First-principles data

Formula  System  Method  Remark  Result
formation of cyclo[C(CHC)CHCHCHCHCH]* and H* from cyclo[C(CHCH)CHCHCHCHCH]* on the Mo(111) facet  -  rev-vdW-DF2  not checked against measurements  ΔE_rxn (species adsorbed separately) -0.57 eV
the reaction SiIOH* → OH* + SiI* on Si-terminated Mo3Si(110)  -  RPBE//rev-vdW-DF2  not checked against measurements  ΔE_rxn (species adsorbed separately) 0.09 eV
dissociation of adsorbed CH3NCH into adsorbed CH3NC and H on the Al/Rh-terminated RhAl(110) surface  -  rev-vdW-DF2  not checked against measurements  ΔE_rxn (species adsorbed separately) 0.04 eV
amorphous SiO2 surface bearing 4.1 OH groups per nm²  reaction O-[C4H12NSi]* + Hf(MeCp)2Me2 → O-Hf(MeCp)2Me* + [C4H12NSi]Me (Hf(MeCp)2Me2 = dimethylbis(methylcyclopentadienyl)hafnium) at a full inhibitor layer of bis(dimethylamino)dimethylsilane (bound by SiMe2(NMe2)2 + H* → SiC4H12N* + C2H7N; 2.1 per nm²), less one molecule per cell,, 1.45 nm² surface unit cell  HSE06-D3(BJ)//r2SCAN+rVV10  not checked against measurements; one patch of a glass that a learned potential made; the reference layer relaxed to a lower form; the slab has a lower form  energy change of reaction from isolated reactants to adsorbed products 0.12 eV; reaction energy including product desorption, relative to the separated reactants -0.47 eV
bimolecular surface reaction of Zn(C2H5) and RuF5 adsorbates to Zn(C2H5)F and RuF4 adsorbates on the (0001) face of ruthenium  -  r2SCAN+rVV10//rev-vdW-DF2  this method puts whole depositions too far uphill  ΔE_rxn (species adsorbed separately) -0.39 eV
C2H5* + O* → CH3CH* + OH* step on the (111) surface of Cu  -  rev-vdW-DF2  not checked against measurements  ΔE_rxn (species adsorbed separately) 0.07 eV
amorphous Si3N4 with surface densities of 4.3 NH2 and 4.3 NH per nm²  reaction Mo(CO)6 → MoC6O6(NH2)* (in which the surface's Si-N bond parts, with what it took from the surface in brackets), 1.16 nm² surface unit cell  optB88-vdW//r2SCAN+rVV10  not checked against measurements; its edge-sharing tetrahedra may be unusually reactive; one patch of a glass that a learned potential made; the slab has a lower form  reaction energy to the adsorbed products relative to the separated reactants (annealed surface) -0.62 eV
dissociation of adsorbed C2H2 into adsorbed CHC and H on Rh(211)  -  optB88-vdW//rev-vdW-DF2  not checked against measurements  ΔE_rxn (species adsorbed separately) -0.37 eV
dissociation of adsorbed CH2N into adsorbed HCN and adsorbed H on the Si-terminated (021) surface of C49-TiSi2 (indexed with a < c < b)  -  RPBE//rev-vdW-DF2  not checked against measurements  ΔE_rxn (species adsorbed separately) 0.28 eV
amorphous Al2SiO5 network  reaction Si-O + NH3 → Si-NH2 + H-O of one molecule with one Si-O bond, for cleavage of one typical Si–O bond of length 1.66 Å, Si center bound to 4 O, departing O bound to 1 Si and 2 Al, angles at O of 106° and 116° to the bond  rev-vdW-DF2 on r2SCAN+rVV10 geometries  the same calculation in r2SCAN+rVV10 missed its lab check on reaction energies; a learned potential made the glass; other bonds change too; the search is unsure in glasses with a metal; the attacked bond doesn't fully break  reaction energy ΔE referenced to the isolated molecule and the bare glass, negative if favorable 1.39 eV
Re(0001) at a terrace loading of 1.0 Cl/nm²  etch step *ReCl2 + *Cl → ReCl3(g) (the Re is an adatom, and takes Cl from the terrace), surface unit cell of 1.05 nm²  RPBE//r2SCAN+rVV10  not checked against measurements  reaction energy excluding product desorption 0.93 eV
SiH3SiHSiH3(ads) → SiH3SiH(ads) + SiH3(ads) on ZrSi2(021) (Si termination, axis order c < a < b)  -  rev-vdW-DF2  not checked against measurements; a bond is so stretched that an adsorbate may be little more than its pieces  ΔE_rxn (species adsorbed separately) -0.92 eV
reaction Ru(acac)2(CO)2* + H* → Ru(acac)(CO)2* + Hacac* on Al-terminated RuAl(100)  Hacac: acetylacetone (enol), acac: acetylacetonate  r2SCAN+rVV10//rev-vdW-DF2  this method puts whole depositions too far uphill  ΔE_rxn (species adsorbed separately) -2.19 eV
formation of CH2* and CH* from CH2CH* on (10-11)-oriented hexagonal MoSi2 with a terminating Si layer  -  r2SCAN+rVV10//rev-vdW-DF2  not checked against measurements  ΔE_rxn (species adsorbed separately) -0.29 eV
reaction Al(CH3CH(CH2)CH3)3Cl* + Ti(CH3)Cl2* → Al(CH3CH(CH2)CH3)2Cl* + Ti(CH3CH(CH2)CH3)(CH3)Cl2* on Al-terminated γ-TiAl(110)  -  optB88-vdW//rev-vdW-DF2  this method puts whole depositions too far uphill  ΔE_rxn (species adsorbed separately) -0.43 eV
the reaction CHCHN* → C2H2* + N* on Si-terminated NiSi2(111)  -  r2SCAN+rVV10//rev-vdW-DF2  not checked against measurements  ΔE_rxn (species adsorbed separately) 1.35 eV
Ge(100) 2×1 with both atoms of every dimer bearing one Cl  etch step (*Ge)2(*GeCl)GeCl + Cl(g) → (*Ge)(*GeCl)GeCl2 + *Ge• (Cl• breaking the Ge-Ge back bond), surface unit cell of 1.28 nm²  rev-vdW-DF2//r2SCAN+rVV10  not checked against measurements; its electronic state is in doubt; without the halogen atom's spin-orbit coupling  best-site reaction energy, ΔE_r, with the separated reactants as the zero of energy -1.62 eV
the reaction CH2CC(O)CHCCC* + O* → CHCC(O)CHCCC* + OH* on Ir(211)  -  RPBE//rev-vdW-DF2  not checked against measurements  ΔE_rxn (species adsorbed separately) -0.13 eV
SiClF2* → SiF2* + Cl* on the Si-terminated CoSi2(111) surface  -  RPBE//rev-vdW-DF2  not checked against measurements  ΔE_rxn (species adsorbed separately) 0.30 eV
CH3CH(CH3)NC(CH3)(O)NCH(CH3)CH3* + O* → CH3CH(CH3)NC(CH3)(O)NC(CH3)CH3* + OH* step on the (0001) surface of Co  -  rev-vdW-DF2  not checked against measurements  ΔE_rxn (species adsorbed separately) 0.05 eV
ligand dissociation Co(CH3N(CH3)CH2CHN(CH3)CH3)* → Co* + CH3N(CH3)CH2CHN(CH3)CH3* on the mixed Al/Co-terminated (110) face of CoAl  -  optB88-vdW//rev-vdW-DF2  this method puts whole depositions too far uphill; the program warned about an electronic state  ΔE_rxn (species adsorbed separately) 0.23 eV
the reaction cyclo[CH(SiCl)CHCHCHCH]* → cyclo[CH(Si)CHCHCHCH]* + Cl* on Ni-terminated δ-Ni2Si(100) (axes b < a < c)  -  optB88-vdW//rev-vdW-DF2  not checked against measurements  ΔE_rxn (species adsorbed separately) -0.29 eV
pristine W(110)  reaction [S]* + Ru(EtCp)2 → EtCp* + [S]Ru(EtCp)* (Ru(EtCp)2 = bis(ethylcyclopentadienyl)ruthenium) at a full inhibitor layer of butanethiol (bound by BuSH → C4H9* + S* + ½ H2; 2.7 per nm²), 1.48 nm² surface unit cell  rev-vdW-DF2//r2SCAN+rVV10  not checked against measurements; a product has no bond to the surface, and might desorb  energy change of reaction from isolated reactants to adsorbed products 1.53 eV
dissociation of adsorbed CNH into adsorbed CN and H on the Co/Si-terminated CoSi(100) surface  -  optB88-vdW//rev-vdW-DF2  not checked against measurements  ΔE_rxn (species adsorbed separately) 0.38 eV